Computed values

Task: estimate the RPBE result for Al substituting for Ni at the Σ5 (210)[001] symmetric tilt grain boundary in NiAl with the CsCl structure (boundary-plane supercell of 0.73 nm² containing one antisite atom) (remark: not checked against measurements).
Answer: solute binding energy at the most stable site relative to a substitutional site in bulk NiAl, negative if bound -1.00 eV